amorphous In-Zn oxide (In:Zn = 2:1), O atom (bonded to 4 In at 2.09 to 2.35 Å) (the lower in coupling of 2 such), defect-free, quenched sample 7 by r2SCAN meta-GGA (remark: such values missed their lab check; a learned potential made the glass) => ¹⁷O quadrupolar coupling constant C_Q -2.42 MHz, quadrupole asymmetry parameter η 0.70
amorphous Ga-Zn mixed oxide with a molar Ga-to-Zn ratio of 1:5, O atom (bonded to 4 Zn; 2.55 Å from the defect) at an O vacancy with one H 2.6 Å away (charge -1; as H on metal; the missing O was bonded to 1 Ga and 2 Zn; the metals nearest to the vacant site are Zn at 1.4 Å, Zn at 1.5 Å, Zn at 1.8 Å, Ga at 2.5 Å and Zn at 2.9 Å) by HSE06 on r2SCAN geometries (remark: such values missed their lab check; a learned potential made the glass; it may ionize in a larger cell; metals trap two of the electrons, and in HSE06 such forms are almost never as stable as charge +1) => ¹⁷O quadrupolar coupling constant C_Q -2.52 MHz
amorphous Ga-Zn mixed oxide with a molar Ga-to-Zn ratio of 2:1, O atom (bonded to 2 Ga and 1 Zn; 3.52 Å from the defect) at interstitial H (charge -1; as a hydroxyl; nearest metals Zn at 2.3 Å, Ga at 2.5 Å, Ga at 3.1 Å, Zn at 3.4 Å and Ga at 3.4 Å) by LAK on r2SCAN geometries (remark: such values missed their lab check; a learned potential made the glass; metals trap two of the electrons) => ¹⁷O quadrupolar coupling constant C_Q 5.07 MHz
amorphous In-Ga-Zn-O (In:Ga:Zn = 1:4:1), O atom (bonded to 2 Ga and 1 Zn; 3.44 Å from the defect) at an O vacancy (charge +2; the missing O was bonded to 3 Ga; nearest metals Ga at 1.6 Å, Ga at 2.3 Å, Ga at 3.0 Å, Ga at 3.2 Å and Ga at 3.3 Å) by r2SCAN meta-GGA (remark: such values missed their lab check; a learned potential made the glass; includes a lasting rearrangement of the glass) => ¹⁷O quadrupolar coupling constant C_Q 6.16 MHz, quadrupole asymmetry parameter η 0.23